VGe2Sb (R3m, #160) (+0.8% biaxial strain parallel to (0001)) was studied in PBEsol, where its strain normal to the (0001) plane equals -0.595 %.

Mo2S2SeTe (P3m1, #156) (-3% biaxial strain parallel to (0001)) was studied in rev-vdW-DF2, where its strain normal to the (0001) plane equals 1.423 %.

ordered In0.25Ga0.75Te (P3m1, #156) (-1% biaxial strain parallel to (0001)) was studied in PBE+D3(BJ), where its strain normal to the (0001) plane equals 0.568 %.

Within PBEsol, GaAl2N3 (P3m1) (+0.5% biaxial strain in the (0001) plane) is found to have a strain normal to the (0001) plane of -0.276 %.

Within PBE+D3(BJ), TiVS4 (P-3m1, #164) (-2.4% biaxial strain parallel to (0001)) is found to have a strain normal to the (0001) plane of 1.551 %.

Within PBE, 4H-silicon carbide (P6_3mc, #186) (-1.6% biaxial strain parallel to (0001)) is found to have a strain normal to the (0001) plane of 0.314 %.

Within PBE, CaBi2SnO6 (R-3) (-1.5% biaxial strain in the (0001) plane) is found to have a strain normal to the (0001) plane of 0.710 %.

Within PBEsol, ordered Cd0.5Zn0.5Te (R3m, #160) (-3% biaxial strain parallel to (0001)) is found to have a strain normal to the (0001) plane of 2.229 %.

Hf2Pt2SSe7 (P3m1, #156) (+1.5% biaxial strain parallel to (0001)) was studied in PBE+D3(BJ), where its strain normal to the (0001) plane equals -1.242 %.

Within PBEsol, Cu2GaAlO4 (P-3m1, #164) (+1.2% biaxial strain parallel to (0001)) is found to have a strain normal to the (0001) plane of -0.459 %.

Within PBEsol, LiRh (P-6m2, #187) (-1% biaxial strain parallel to (0001)) is found to have a strain normal to the (0001) plane of 0.276 %.

Within PBEsol, CdZnSeTe (P3m1, #156) (-1% biaxial strain parallel to (0001)) is found to have a strain normal to the (0001) plane of 0.706 %.